Computed values

We ran PBEsol on HSE06 geometries on a complex of a substitutional N atom and a substitutional Pt atom in c-Si (charge 0, spin 1/2, about C1 symmetry, nucleus: Pt with 3 Si at 2.33 to 2.37 Å and 1 N at 2.48 Å, part of the defect and with the most spin) (remark: this charge is never the stable one) and found that its Voronoi spin population of the atom is 0.188 electrons.
We ran hybrid DFT (HSE06) on a complex of C replacing Si and the N vacancy in β-Si3N4 (charge 0, spin 1/2, on the N site with 3 Si at a mean 1.73 Å, about Cs symmetry, nucleus: Si with 3 N at 1.76 to 1.79 Å, 3.34 Å from the atom with the most spin) and found that its Voronoi spin population of the atom is 0.013 electrons, its s contribution to the site's PAW-sphere spin magnetisation is 0.002 electrons, its Np↑ − Np↓ in the atom's PAW sphere is 0.003 electrons and its integrated d spin density inside the atomic PAW sphere is 0.001 electrons.
We ran hybrid DFT (HSE06) on Cu replacing Hf in m-HfO2 (charge -1, spin 1, about C1 symmetry, nucleus: Cu with 6 O at 1.92 to 2.31 Å, part of the defect and with the most spin) (remark: the ground state is unsure) and found that its Voronoi spin population of the atom is 1.031 electrons, its s contribution to the site's PAW-sphere spin magnetisation is -0.008 electrons, its Np↑ − Np↓ in the atom's PAW sphere is -0.003 electrons and its integrated d spin density inside the atomic PAW sphere is 1.046 electrons.
We ran PBEsol on HSE06 geometries on a complex of a native C interstitial and an O interstitial defect in 4H-SiC [P63mc] (4H polytype, charge -1, spin 1/2, about Cs symmetry, nucleus: Si with 4 C at 1.83 to 1.89 Å, 2.61 Å from the atom with the most spin, mean of 2 alike) and found that its Voronoi spin population of the atom is 0.039 electrons.